DFT results

With DFT (LDA), we obtain for Ni substituting for Fe (next to 2 Fe and 10 Pt) in Fe3Pt5 (P2/m) (1 in 12) a density of states within about 0.4 eV of the Fermi energy of 0.972 states/eV per atom, a spin polarisation near the Fermi level of 2.19 %, a total magnetization of the cell of 2.454 Bohr magnetons and a maximum local spin moment of 3.088 Bohr magnetons. With DFT-r2SCAN, we obtain for Cl_{O} (next to 1 Cu) in Ba2CuO3 (Immm, No. 71) (on 1 of 15 sublattice sites) a density of states within about 0.4 eV of the Fermi energy of 0.170 states/eV per atom. With DFT-HSE06, we obtain for Y_{Sn} in Au5Sn (R32, No. 155) (on 1 of 4 sublattice sites) a density of states within about 0.4 eV of the Fermi energy of 0.252 states/eV per atom. With r2SCAN+SOC, we obtain for C_{N} in Hf3ZrN (Pm-3m, No. 221) (on 1 of 8 sublattice sites) a density of states within about 0.4 eV of the Fermi energy of 0.833 states/eV per atom. Calculations on IrO2 (P42/mnm, No. 136) with HSEsol yield a density of states within about 0.4 eV of the Fermi energy of 0.360 states/eV per atom. Calculations on Ca2AgAuPb4 (P-4m2, No. 115) with DFT-PBEsol yield a density of states within about 0.4 eV of the Fermi energy of 0.462 states/eV per atom and a mixing energy relative to CaAgPb2 and CaAuPb2 in the P4/nmm structure of -2.857 meV atom⁻¹. With DFT-PBEsol, we obtain for Te_{Ge}^{0} (site 1 of 4) in Cu2GeTe3 (P1, No. 1) (simulation box of 24 atoms) a density of states within about 0.4 eV of the Fermi energy of 0.309 states/eV per atom. Calculations on Au_{Hf} in HfNi2Si2 (I4/mmm, No. 139) (on 1 of 5 sublattice sites) with optPBE-vdW yield a density of states within about 0.4 eV of the Fermi energy of 0.538 states/eV per atom. Calculations on In_{Ir}^{0} in Ba3Ir4In4 (I-42m, No. 121) (simulation box of 33 atoms) with DFT-PBEsol yield a density of states within about 0.4 eV of the Fermi energy of 0.649 states/eV per atom. Calculations on PdV2S2Se4 (C2/m, No. 12) with SCAN+rVV10 yield a density of states within about 0.4 eV of the Fermi energy of 0.268 states/eV per atom. Calculations on Hf2Nb2S5Te3 (Pm) with HSE06+D3(BJ) yield a density of states within about 0.4 eV of the Fermi energy of 0.379 states/eV per atom. Calculations on V_{Ge}^{0} (9-fold site) in Y5Ge3 (Fmmm, No. 69) (simulation box of 32 atoms) with DFT-HSE06 yield a density of states within about 0.4 eV of the Fermi energy of 0.770 states/eV per atom.